[DFT-r2SCAN] non-crystalline Ga2O3, Ga atom (with a share of the trapped electrons; neighbours O at 1.86, 1.94, 1.98 and 2.26 Å; nearest metal Ga at 2.53 Å; 1.81 Å from the defect) at an O vacancy with one H 3.0 Å away (charge -1; as H on metal; the missing O was bonded to 3 Ga; the metals nearest to the vacant site are Ga at 1.5 Å, Ga at 1.8 Å, Ga at 2.3 Å, Ga at 3.2 Å and Ga at 3.5 Å) (remark: such values missed their lab check; a learned potential made the glass; metals trap two of the electrons; the sign means little, as η is near 1): quadrupole interaction constant C_Q of the ⁷¹Ga nucleus = -12.7 MHz, η_Q = 0.94
[r²SCAN+rVV10] Ho-doped tetragonal (P42/nmc) Hf0.5Zr0.5O2 with Ho on 18.8% of cation sites and compensating vacancies on 4.69% of O sites, stress-free, one quasi-random Hf13Zr13Ho6O61 cell (remark: this method missed its lab check; the polar phase is strongly distorted; a more distorted form of the stress-free polar phase is lower; the tetragonal cell is distorted, and is tetragonal only on average; nearer to cubic than to tetragonal): relative energy (polar Pca2_1 phase = 0) = -71.3 meV per formula unit
[DFT-r2SCAN] gallium(III) arsenide in F-43m, ordered substitutional alloy with Cd occupying 1/8 of the Ga sites, neutral Ga7CdAs8 cell of symmetry F-43m, in shear on (111) along [11-2], other stresses relaxed: Cauchy shear stress at 42% shear strain = 5.43 GPa, Cauchy shear stress at 45.5% shear strain = 5.27 GPa
[DFT-r2SCAN] diamond-cubic germanium, substitutional palladium atom (Pd_Ge), net spin 1 μB at charge +1 and 0 μB at charge 0 (remark: the spin is unsure; one charge would lose its carrier to a band; such barriers missed their lab check, and real ones can be far lower): classical barrier to hole trapping by the defect in charge state 0, from configuration-coordinate curves = 0.02 eV
[rev-vdW-DF2] clean (110) surface of tungsten, band of the symmetric W-C stretch of C bonded to O and three W (one mode per cell) at the reacting site after the step Mo(CO)6 → Mo(CO)5* + CO*, 1.1 nm² cell (remark: such values missed their lab check in r2SCAN+rVV10; the product may have lower forms): harmonic wavenumber = 545 cm-1
[RPBE//rev-vdW-DF2] reaction Ru(EtCp)2* → Ru(cyclo[C(CHCH3)CHCHCHCH])(EtCp)* + H* on Al-terminated RuAl(100) precovered with 2.5 CH3 per nm², 1.61 nm² cell (remark: any barrier to entering the layer is left out): transition-state energy relative to the gas-phase reactant = 1.95 eV
[DFT-HSE06] calcium adatom on a free-standing trigonal-prismatic (2H) WS2 monolayer (remark: a shallow level, mostly set by the cell's size; depends on the cell's size; such values missed their lab check): transition level ε(+1/0) measured from the VBM = 1.83 eV, transition level ε(+1/0) measured down from the CBM = 0.54 eV, (+1/0) charge transition level relative to the vacuum level = -4.29 eV
[ωB97M-V/SMD//B3LYP-D4] hydrolytic cleavage of the tungsten–oxygen bond of the WO3 model compound WO2(OH)-OWO2OH by H3O⁺ in aqueous acid, 6 further explicit waters, etchant at 1 mol/L, hydrolysis (remark: this method missed its lab check; includes the metal's uptake of water; the metal may hold too few waters; forms with a further bridge, which can be much lower, were left out): electronic energy change on forming the reactant complex from the isolated reactants = -136.1 kJ mol⁻¹, relative electronic energy of the W–O cleavage transition state (separated reactants as zero) = -86.9 kJ mol⁻¹, ΔE_el(separated reactants → product complex) = -102.7 kJ mol⁻¹
[BEEF-vdW on rescaled rev-vdW-DF2 geometries] atomic hydrogen incorporated interstitially just below the (10-11)-oriented Ru surface, 1.5 H atoms/nm², most stable site up to 2.15 Å deep (remark: the same calculation in rev-vdW-DF2 missed its lab check on pure metals): absorption energy of H relative to ½ H2(g) (negative = exothermic) = 0.59 eV, energy referenced to hydrogen adsorbed on the surface = 1.02 eV
[r²SCAN on HSE06 geometries] α-quartz GeO2 in P3121, Al on Ge's site next to Si on Ge's site, charge 0, spin 1/2, about C1 symmetry, nucleus: Si with 4 O at 1.60 to 1.63 Å, part of the defect, 3.48 Å from the atom with the most spin (remark: HSE06, which gave the structure, may spread the hole too far): Voronoi spin population of the atom = -0.001 electrons
[ωB97M-V//ωB97X-D3(BJ)] gas-phase dissociative ionization e⁻ + AsCl2(SMe) → AsCl2 + SMe⁺ (rearranged) + 2 e⁻ (remark: not checked against measurements): thermochemical threshold E_th(0 K) = 10.31 eV
[rev-vdW-DF2] the reaction MoCp(CO)2(NO)* + H* → Mo(CO)2(NO)* + CpH* on Mo(111) (remark: this method puts whole depositions too far uphill; an adsorbate's ring lies on the surface, and has nearly left its metal): reaction energy relative to isolated adsorbed species, without coadsorbate interactions = 0.46 eV